At the rev-vdW-DF2 + harmonic transition-state theory level, outward B diffusion at Ru(10-10) (1.4 B atoms/nm², from its most stable site 2.15 to 4.3 Å deep to that up to 2.15 Å deep) (remark: not checked against measurements) shows a log10 of the rate coefficient in 1/s at 200 °C of -7.2, a log10 of the rate coefficient in 1/s at 300 °C of -3.6 and a log10 of the rate coefficient in 1/s at 400 °C of -1.1. According to r²SCAN on HSE06 geometries, Al on Si's site next to a vacancy of O in ZrSiO4 [I41/amd] (charge 0, spin 1/2, about Cs symmetry, nucleus: Zr with 7 O at 2.07 to 2.25 Å, 3.69 Å from the atom with the most spin) has a ⁹¹Zr quadrupole coupling constant C<sub>Q</sub> of -45.6 MHz and a local spin population from Voronoi analysis of 0.173 electrons. According to r²SCAN+rVV10, monolayer SnTe (SnS type) (at -2% biaxial strain, in a form that is relaxed from a start with the two planes slid opposite ways, and the metals close together between the chalcogens, on the polar form's lattice) (remark: not checked against measurements) has a total-energy difference E − E(polar) of 129.18 meV per 4-atom cell. According to ωB97M-V with measured sublimation enthalpies and rev-vdW-DF2's formation energy of the solid, the reaction Ni(iPr-dad)2(g) + 3/4 [AlH(CH3)2]2(g) → NiAl(s) + 1/2 Al(CH3)3(g) + 4 CH3CH(CH3)NCH2(g) + 1/2 CH3CCH(g) (iPr-dad: 1,4-diisopropyl-1,4-diazabutadiene) (remark: this method missed its lab check) has a change in enthalpy on reaction, ΔH, at 298 K of 0.77 eV. At the LAK on r²SCAN geometries level, an O atom (bonded to 4 In at 2.10 to 2.34 Å) (the higher in coupling of 2 such) in non-crystalline In<sub>2</sub>O<sub>3</sub> (defect-free, quenched sample 6) (remark: such values missed their lab check; a learned potential made the glass) shows a ¹⁷O quadrupole coupling C_Q (eQV_zz/h) of 1.86 MHz. According to HSE06, Se-site As in zinc selenide (in its lowest form at each charge) (remark: not checked against measurements) has a defect relaxation volume in charge state -1 at E<sub>F</sub> = E<sub>VBM</sub> of 0.6 Å3, a relaxation volume in charge state -1 with the Fermi level at the conduction band minimum of -10.9 Å3, a slope of defect formation energy vs. (001) biaxial tensile strain, charge state -1, Fermi level at VBM of -2 meV/% and a strain coefficient of the formation energy for uniaxial stress along [110], tension positive, charge state q = -1, E<sub>F</sub> = VBM of -1 meV/%. According to HSE06, the Ga–N complex (Ga<sub>Hf</sub>–N<sub>O</sub>) in HZO [Pc, monoclinic] (polar orthorhombic phase, Hf and Zr in alternate (001) planes, charge +3, spin 1/2, on the O site with 1 Hf and 2 Zr at a mean 2.11 Å, about C1 symmetry, nucleus: O with 1 N at 1.35 Å, 1 Hf at 2.16 Å and 1 Zr at 2.36 Å, 1.35 Å from the atom with the most spin) has an oxygen-17 hyperfine interaction tensor eigenvalue closest to zero of 10.2 MHz, an intermediate-magnitude principal value of the ¹⁷O hyperfine tensor of 12.8 MHz, a ¹⁷O A-tensor eigenvalue of largest magnitude of -52.3 MHz and a core contribution to the ¹⁷O Fermi contact term of 15.3 MHz. At the PBEsol on r²SCAN geometries level, tungsten impurity atoms dissolved in titanium disilicide [Cmcm, orthorhombic] (rich limits set by the pure elements or spontaneous vacancies, ignoring other compounds) (remark: not checked against measurements) shows a Q<sub>int</sub> (equilibrium, Ti-rich, from the most stable site) of 5.67 eV and a Q<sub>int</sub> (equilibrium, Si-rich, from the most stable site) of 6.84 eV. At the ωB97M(2) with measured sublimation enthalpies and rev-vdW-DF2's formation energy of the solid level, the reaction 2 Ni(Me-amd)2(g) + SiH3CH3(g) → Ni2Si(s) + 4 CH3NC(CH3)NCH2(g) + 7/2 H2(g) + CH3(g) (Me-amd: N,N'-dimethylacetamidinate) (remark: the same calculation in ωB97M-V missed its lab check) shows a change in enthalpy on reaction, ΔH, at 298 K of 4.92 eV. According to rev-vdW-DF2, an ordered monolayer of the phosphonic acid C10H6F17O3P (R-PO(OH)2 → RPO3* + H2, R = 1H,1H,2H,2H-perfluorodecyl) on Pt(111) (clean surface) (remark: not checked against measurements; a small difference, which magnifies errors) has a reaction energy ΔE<sub>r</sub> per molecule inserted into the monolayer (from 2.50 to 3.00 molecules/nm², negative if downhill) of -0.7 eV and a reaction energy ΔE<sub>r</sub> per molecule inserted into the monolayer (from 3.00 to 3.75 molecules/nm², negative if downhill) of -0.3 eV. At the r²SCAN+rVV10 level, the reaction NH3(g) → N(surface) + 3/2 H2(g) on iridium (100) surface, bare before adsorption, with 6.8 × 10¹⁴ N atoms/cm² adsorbed (1.18 nm² cell) (remark: this method missed its lab check) shows an avg. reaction energy, zero to current coverage of 0.73 eV. At the r2SCAN level, an O atom (bonded to 2 In and 3 Zn; 3.85 Å from the defect) at an O vacancy holding one H (charge +1; as H on metal; the missing O was bonded to 2 In and 2 Zn; nearest metals Zn at 1.9 Å, In at 2.2 Å, In at 2.4 Å, Zn at 2.7 Å and Zn at 3.6 Å) in amorphous In-Zn oxide (In:Zn = 1:5) (remark: such values missed their lab check; a learned potential made the glass) shows a ¹⁷O quadrupole coupling C_Q (eQV_zz/h) of -1.05 MHz and an EFG tensor asymmetry of 0.85. According to ωB97M-V//r²SCAN+rVV10, the reaction (O)2Ti(OiPr)2* + H2O → (O)2Ti(OH)(OiPr)* + iPrOH (co-reactant's ligand exchange; following O-H* + Ti(OiPr)4 → O-Ti(OiPr)3* + iPrOH and then O-H* + O-Ti(OiPr)3* → (O)2Ti(OiPr)2* + iPrOH; the grafted Ti is bonded to two O of the surface) on hydroxylated anatase TiO<sub>2</sub>(001) with 4.7 terminal OH/nm² (1.28 nm² cell) (remark: not checked against measurements) has a binding energy before reaction (negative if bound) of -0.59 eV, a reaction energy ΔE, separated reactants → separated products of 0.28 eV, an E(adsorbed products) − E(separated reactants), before desorption of -0.48 eV and a desorption energy of the gas-phase product of 0.76 eV. At the rev-vdW-DF2 level, the band of the bend of OH bonded to two Al and Hf (the lower in wavenumber of 2 such; 2 modes per cell) at the reacting site before the step O-H* + O-Hf(OH)3* → (O)2Hf(OH)2* + H2O (earlier: HfCl4 binds at O-H and loses Cl as HCl, then H2O replaces the grafted group's Cl with OH, releasing HCl (three times)) on hydroxylated α-Al2O3(0001), with 15.3 bridging OH per nm² (1.4 nm² cell) (remark: such values missed their lab check in r2SCAN+rVV10; less sure, as it couples to atoms that were held) shows a harmonic vibrational frequency (intensity-weighted average) of 837 cm-1. According to DD-PBE0 on HSE06 geometries, the N–Sn complex (N<sub>O</sub>–Sn<sub>Hf</sub>) in m-hafnium oxide (charge 0, spin 1/2, on the O site with 3 Hf at a mean 2.08 Å, about C1 symmetry) (remark: this charge is never the stable one) has a N↑ − N↓ summed over all Hf atoms of -0.01 electrons, a N↑ − N↓ summed over all N atoms of 0.88 electrons, a N↑ − N↓ summed over all O atoms of 0.13 electrons and a N↑ − N↓ summed over all Sn atoms of 0.00 electrons. At the r2SCAN level, an In atom (bonded to 4 O and 1 H; to 5 O without the defect; 1.92 Å from the defect) at an O vacancy holding two H (charge +2; as one H on metal and a hydroxyl; the missing O was bonded to 2 In and 2 Zn; nearest metals In at 1.9 Å, Zn at 2.1 Å, Zn at 2.2 Å, Ga at 3.1 Å and In at 3.2 Å) in a-InGaZnO (In:Ga:Zn = 1:1:4) (remark: such values missed their lab check, which had only other elements; a learned potential made the glass; the sign means little, as η is near 1) shows a ¹¹⁵In quadrupolar coupling constant C_Q of 189 MHz and an EFG tensor asymmetry of 0.95. According to HSE06, hydrogen interstitial defect in a-In-Sn-O, In/Sn = 1/1 (mean over sites, Fermi level at the conduction band minimum, against ½H2) (remark: a learned potential made the glass; not checked against measurements) has an energy of formation for charge state +1 of -1.31 eV and a formation energy in charge state -1 (hydride configurations only for charge -1) of 1.73 eV. At the r²SCAN ΔSCF on r²SCAN+rVV10 geometries level, a C atom (in C4H10AlO; bonded to 3 H and C; one of 2 alike) of the adsorbed product of the step N-H* + AlMe2(OiPr) → N-AlMe(OiPr)* + CH4 on (101) facet of SiO<sub>2</sub> in the α-cristobalite phase capped with 4.9 NH<sub>2</sub> per nm² (coverage 0.61 per nm²) (remark: its lab check passed, but had no case like this; one of several forms of this termination; the surface is metastable, as it has a lower form; the product may have lower forms) shows a C 1s binding energy (referenced to the vacuum level of the adsorbate-free surface, calibrated to one measured line) of 288.65 eV. According to CCSD(T)//ωB97X-D3(BJ), the gas-phase dissociative electron attachment e⁻ + CoCl2(NCMe) → CoCl(NCMe) + Cl⁻ (NCMe: acetonitrile) (remark: not checked against measurements) has a thermodynamic threshold (T = 0 K) of -0.01 eV. At the ωB97M-V/SMD//B3LYP-D4 level, the first transition state (TS1) for HF<sub>2</sub>⁻ attack on Si(OSiH<sub>3</sub>)F<sub>2</sub>-OSiH<sub>3</sub> (a cluster representing SiO<sub>2</sub>) leading to Si–O bond rupture in water (2 further explicit waters, etchant at 1 mol/L, associative path; at this point: Si-F forms) shows a Wiberg bond order (WBO) of the silicon–oxygen bond to the leaving group of 0.75, an IAO net charge q(Si) of the central atom of 2.02 e, an IAO partial charge of the leaving oxygen atom of -1.02 e and a Wiberg bond index of the forming Si–F bond of 0.18. According to r2SCAN, the Li–O complex (Li<sub>Ga</sub>–O<sub>N</sub>) in gallium nitride (net spin 2 μB at charge +1 and 1 μB at charge 0) (remark: one charge would lose its carrier to a band; this method missed its lab check) has a (+/0) thermodynamic transition level above the valence band edge of -0.10 eV and a (+/0) thermodynamic transition level below the conduction band edge of 2.46 eV. According to PBEsol, B at the Σ13 (510)[001] symmetric tilt grain boundary in bcc W (one solute atom per 0.77 nm²) (remark: only its sign in r2SCAN was checked against measurements) has a solute-induced change in the work of separation per solute atom in the Rice-Wang model, lowest-energy site on either fracture surface (negative = embrittling) of 0.72 eV. According to r²SCAN+rVV10, Ge(111) bearing one H per top Ge atom, following adsorption of 3.2 HCl per nm² (1.25 nm² cell) (remark: a rebuilt layer, which a real surface needn't reach; from a provisional projection) has an initial-state average ICOHP of the back bonds to Ge left unbroken, for surface Ge that gains 1 added Cl neighbours of -5.29 eV and a final-state average ICOHP of the unbroken back bonds to Ge of surface Ge atoms having 1 added Cl neighbours of -5.34 eV. According to HSE06, an H-decorated V_Si near the Si<sub>2</sub>N<sub>2</sub>O/Si(001) interface (3.5 Å into the Si from interface 1) (remark: one site in one model; this method missed its lab check) has an A<sub>iso</sub>(29Si) of the atom with the highest spin population, q = -1 of -132.5 MHz.